First-principles data

formula  symmetry  method  splitting of the top two valence bands [eV]
tetragonal Zr₂Ni₂AlBi intermetallic  I4̄2d  r²SCAN  0.00
C13H10ClFO3S2  P-1  r2SCAN+rVV10  0.12
orthorhombic rubidium hafnium oxide (Rb₂HfO₃)  Cmcm  r²SCAN  0.04
monoclinic AgC₂LaO₆  C2/c  r²SCAN  0.00
C10H12I8N2Te  C2/c  r2SCAN+rVV10  0.00
CsCl-type SrTe  Pm-3m  r2SCAN+rVV10  2.90
C17H19ClN2O3  C2  r2SCAN+rVV10  0.13
hexagonal gold aluminum sulfide (AuAlS₂)  P6₃/mmc  r²SCAN  0.04
MgHgS2  P3m1  r²SCAN  0.00
monoclinic C₇H₁₄ClNO₂  P2₁/m  r2SCAN+rVV10  0.00
trigonal Br₂La₂Si  P3̄m1  r2SCAN+rVV10  0.00
monoclinic zinc cobalt aluminum oxide (Zn₃Co₂Al₄O₁₂)  C2/m  r2SCAN+U  0.00